DFT (PBEsol) run on HgIn3Pd4 (P4/mmm) finished: volume = 17 Å³ per atom
r2SCAN meta-GGA run on GeHKSn (P3m1) finished: least direct gap in r2SCAN, from whose bands the model starts = 0.79 eV
r2SCAN+rVV10 run on INa6Se (Amm2) finished: volume = 33 Å³ per atom
DFT (PBEsol) run on BeNaO4Ta (Pnma) finished: formation energy = -2.6 eV per atom
r2SCAN meta-GGA run on InNbO4 (P2/c) finished: electronic permittivity = 4.84, lowest optical vibration at Γ = 119 cm⁻¹, highest vibration at Γ, with the longitudinal shift = 823 cm⁻¹, mean frequency of the polar vibrations = 234 cm⁻¹
r2SCAN+rVV10 run on Na2(BF4)F (P21/c), no spin finished: density = 2.71 g/cm³, cohesive energy = 4.74 eV/atom
r2SCAN meta-GGA run on phenacite-type Li2O4W (remark: without LO-TO splitting) finished: highest zone-center phonon = 958 cm⁻¹
r2SCAN meta-GGA run on Bi2TeS2 (R3m) finished: formation energy = -0.4 eV per atom
DFT (PBEsol) run on Ga2Pd3Sr (P6/mmm) finished: volume = 18 Å³ per atom
r2SCAN meta-GGA run on La2Hg2Cd12Zn3 (R-3m) finished: formation energy = -0.2 eV per atom
r2SCAN+rVV10 run on Cu2MoTe4 (I-42m) finished: formation energy = -0.1 eV per atom
r2SCAN+rVV10 run on As4K7Ta (Pmn2_1) (remark: without LO-TO splitting) finished: highest zone-center phonon = 244 cm⁻¹